We ran PBE on HfZrS6 in Pm (remark: doubtful: it includes the strain energy of another functional's geometry) and found that its formation energy referenced to the P21/m phases of HfS3 and ZrS3 is 0.264 meV atom⁻¹.